DFT results

Compound	Space group	Case	Functional	Remark	Specific surface energy [J/m²]	measured
(100)-oriented Al6Ti surface	C2/m	14.2 Å thin film	WC	doubtful: it includes the strain energy of another functional's geometry	1.1	-
(001)-oriented TiWHf2O8 surface	Immm	10.1 Å thin film	r2SCAN meta-GGA	doubtful	1.0	-
Ag6TeO6	R-3	(11-20) surface, 10.3 Å film	DFT (PBEsol)	-	0.7	-
(10-10)-oriented Al3CuTi2 surface	P63/mmc	13.3 Å thin film	PET-OMat-S (machine-learned potential)	-	1.6	-
(010)-oriented Ca3Sr2Ba4 surface	C2/m	9.3 Å thin film	DFT (PBEsol)	-	0.4	-
La2AlSi	Pmc21	(010) surface, 6.1 Å film	rev-vdW-DF2	doubtful: it includes the strain energy of another functional's geometry	1.2	-
(010)-oriented GaIn3PAs3 surface	Cm	8.4 Å thin film	DFT (PBEsol)	-	0.6	-
(100)-oriented β-tungsten diphosphide surface	-	4.7 Å thin film	r2SCAN+SOC	doubtful: it includes the strain energy of another functional's geometry	2.5	-
(100)-oriented Zn5S4Se surface	I-4m2	3.8 Å thin film	r2SCAN meta-GGA	-	0.4	-
(100)-oriented CrCuSrAs2 surface	I-4m2	4.0 Å thin film	DFT (PBEsol)	-	0.9	-
(010)-oriented Hg2SnCs2Te4 surface	C2/m	9.4 Å thin film	r2SCAN meta-GGA	-	0.2	-
USi	Pnma	(010) surface, 7.0 Å film	DFT (PBEsol)	-	1.4	-
(11-20)-oriented YNaSSe surface	R3m	6.0 Å thin film	vdW-DF3-opt2	doubtful: it includes the strain energy of another functional's geometry	1.0	-
Mo2CoB2	Immm	(100) surface, 11.0 Å film	r2SCAN meta-GGA	-	4.1	-
(0001)-oriented cadmium oxide surface	P63/mmc	11.8 Å thin film	WC	doubtful: it includes the strain energy of another functional's geometry	0.6	CdO (Fm-3m): mean surface energy = 0.5 J/m² (rough surface enthalpy from heat of dissolution of powder, heat of solution calorimetry)
ZrPdAg	P63/mmc	(11-20) surface, 9.4 Å film	r2SCAN meta-GGA	-	1.5	-
(010)-oriented Pd3Te2 surface	Ibam	10.9 Å thin film	HSE12	doubtful: it includes the strain energy of another functional's geometry	0.4	-
(010)-oriented BaAs3 surface	P21/c	11.7 Å thin film	r2SCAN+D3(BJ)-ATM	-	0.6	-
(10-10)-oriented Ni3Pt2Co surface	P-3m1	9.1 Å thin film	EAM (force field)	-	2.4	-
(010)-oriented Sn3Ni3Au surface	Cm	10.0 Å thin film	r2SCAN meta-GGA	-	1.2	-
TaNb4	I4/m	(001) surface, 6.5 Å film	DFT (PBEsol)	-	2.9	-
(010)-oriented Ga5Ru6Ta surface	Cmmm	19.2 Å thin film	r2SCAN meta-GGA	-	1.9	-
(101)-oriented Al5CuRu4 surface	P4/m	11.0 Å thin film	SevenNet-0 (machine-learned potential)	-	2.2	-
HfAg4Zn5	P4/mmm	(110) surface, 4.3 Å film	DFT (PBEsol)	-	1.2	-